Computed values

bare ruthenium(0001), bis(2,4-dimethylpentadienyl)ruthenium adsorbed on a full inhibitor layer of butanethiol (bound by BuSH → C4H9S* + ½ H2; 5.7 per nm²), 1.57 nm² cell by transition-state theory on optB88-vdW//r2SCAN+rVV10 (remark: not checked against measurements; with estimated vibrations) → log10[k_des,mol (s⁻¹)] at 150 °C 11.6
Cu [Fm-3m], cleavage through a sheet of Ta on Cu sites in the (111) plane, 4.52 Ta per nm² or 1 per 4 primitive cells of the plane, neutral cell, cut between atomic planes 2.06 Å apart by r2SCAN+rVV10 on r2SCAN geometries (remark: not checked against measurements) → relaxed cleavage energy (sum over both faces) 3.78 J/m²
low-density a-InGaZnO4 (ρ = 5.53 g/cm³), O atom (neighbours Ga at 2.00 Å (which has 5 O), In at 2.11 Å (4 O), Zn at 2.14 Å (4 O), In at 2.26 Å (5 O); 2.76 Å from the defect) at an O vacancy (charge +2; the missing O was bonded to 2 In, 1 Ga and 1 Zn; nearest metals Ga at 2.0 Å, Zn at 2.0 Å, In at 2.2 Å, In at 2.7 Å and In at 2.8 Å) by r²SCAN (remark: not checked against measurements; a learned potential made the glass; without the cell's charged background, about 0.2 eV higher per unit of positive charge; with the core hole its sign may differ) → initial-state O 1s core-level binding energy shift relative to the O average in the defect-free film 0.78 eV, O 1s binding energy shift without final-state effects, relative to the same atom in the absence of the defect 1.06 eV
Pt (single atom) / free-standing 1L h-BN with one V_B by rev-vdW-DF2 on r2SCAN+rVV10 geometries (remark: not checked against measurements; leaving the opening costs more) → ΔE‡ for passage through the sheet, relative to the landing site 1.35 eV
clean (100) surface of germanium with p(2×2) ordering of buckled dimers, C atom (bonded to H and 2 C; one of 3 alike) of intact adsorbed pyridine, coverage 0.78 per nm² by PBEsol ΔSCF on r2SCAN+rVV10 geometries (remark: less sure, as electrons probably drifted into a level that the hole pulls down) → binding energy Eb of the carbon 1s level with respect to the vacuum level of the surface without adsorbates (calibrated to one measured line) 290.29 eV
alpha-gallium sesquioxide [R-3c], Ga-site C by r2SCAN with HSE06 band edges + a hydrogenic model with r2SCAN's band mass (remark: the host's gap may be too narrow; this method missed its lab check) → (+1/0) level relative to the valence band maximum 4.62 eV, (+1/0) level's depth below the conduction band minimum 0.02 eV
surface-hydroxylated m-HfO2(-111) (2.3 OH_t and 2.3 OH_br per nm²), Br atom (bonded to Hf of the surface; accepting an H bond from O) of reacted HfBr4 (split into Br3Hf (on Hf and O) and Br (on Hf)), coverage 0.76 per nm² by r2SCAN ΔSCF on r2SCAN+rVV10 geometries (remark: not checked against measurements; other products may be lower) → ΔEB(Br 3d5/2) relative to Hf-bonded Br in HfBr4 gas -3.14 eV, initial-state term of ΔEB(Br 3d5/2) relative to Br attached to Hf in HfBr4 gas -2.08 eV, screening contribution to the Br 3d5/2 binding energy shift with respect to Br bound to Hf in gaseous HfBr4 -1.06 eV
beryllium [P63/mmc], intrinsic I2 fault on the (0001) plane by LDA on r2SCAN geometries (remark: not checked against measurements) → planar fault energy 499 mJ/m²
B4 Al0.83Sc0.17N with 2.08% cation deficiency and 2.08% nitrogen deficiency in the form of charge-compensating vacancies, stress-free, one quasi-random Al39Sc8N47 cell, uniform polarization reversal through the layered hexagonal structure by r2SCAN+rVV10 → spontaneous polarization Ps (half the switched charge along c) 115.1 μC/cm2, mean anion displacement relative to the cations 1.076 Å, average dynamical charge per anion along the switching path -2.99 e
iridium [Fm-3m], close-packed B-type step (triangular microfacet) on the (111) surface, unreconstructed, one layer high by RPBE on rescaled PBEsol geometries (remark: the same calculation in r2SCAN+rVV10 missed its lab check) → step formation energy β per unit length extrapolated to infinite terrace width from 5.5–14.9 Å wide terraces 185.4 meV/Å
adsorbed SiHF on Ni–Si-terminated NiSi(010) (lattice constants ordered b < a < c) by rev-vdW-DF2 → adsorbate net charge from Bader charge analysis -0.12 e, work function change upon adsorption at one adsorbate per 1.16 nm² 0.21 eV, highest adsorbate normal-mode frequency (harmonic approximation) 1520 cm^-1
the reaction Mo(PhMe)* + O* → Mo(cyclo[C(CH2)CHCHCHCHCH])* + OH* on Mo(110) by RPBE//rev-vdW-DF2 (remark: this method puts whole depositions too far uphill) → reaction energy for separately adsorbed reactants and products 0.53 eV
layered hexagonal (held flat) GaN with Lu on 16.7% of the cation sites, clamped to the wurtzite phase's (0001) plane at -3% biaxial strain, one quasi-random Ga40Lu8N48 cell by r²SCAN (remark: not checked against measurements) → energy above the wurtzite film 554.9 meV per formula unit
Ge–Cl bond-breaking reaction of Ge(OH)3-Cl with H3PO4 in water, 3 further explicit waters, etchant at 1 mol/L, associative path by r2SCAN-D4/SMD//B3LYP-D4 (remark: this method missed its lab check) → Gibbs free energy of the product complex relative to the separated reactants at 25 °C 4.2 kJ mol⁻¹
substitutional nitrogen impurity (N_O) in amorphous In-Ga-Zn-O of composition In:Ga:Zn = 3:1:2, at an O site originally bonded to Zn at 1.94 Å, Ga at 1.95 Å, Zn at 2.06 Å, In at 2.24 Å, Fermi level at the conduction band minimum, against ½N2 and ½O2 by r²SCAN (remark: a learned potential made the glass; not checked against measurements, and a related check on crystals missed; one site in one model; may include the glass's own relaxation) → E^f (q = +1) 4.85 eV, E^f (q = -1) 3.71 eV
interstitial Mo in amorphous SiOCN containing 11% H, mean over cells' lowest sites by r²SCAN (remark: not checked against measurements; the glass is a bond-switching model) → (+2/+1) level relative to the valence band maximum 0.98 eV, (+1/0) level relative to the valence band maximum 2.06 eV